thermal atomic layer deposition of NbSi2 from NbBr5, followed by Si2Cl6 and then H2, on the Si-terminated NbSi2(10-12) surface, doses: 10 Pa for 2 s then 100 Pa for 10 s then 100 Pa for 10 s, with 5 s purges by a mean-field microkinetic model on rev-vdW-DF2 (worse than guessing on published processes) (remark: this model missed its lab check; some by-products' volatility is assumed; saturation is unsure, as dense layers rebuild the surface; etching; that may be false, as this functional puts deposition too far uphill; the amount may depend on the film's assumed reach) → net Nb GPC at 200 °C -2.2 atoms/nm², net Si GPC at 200 °C -4.5 atoms/nm², net Nb GPC at 300 °C -5.0 atoms/nm², net Si GPC at 300 °C -10 atoms/nm², net Nb GPC at 400 °C -5.0 atoms/nm², net Si GPC at 400 °C -10 atoms/nm²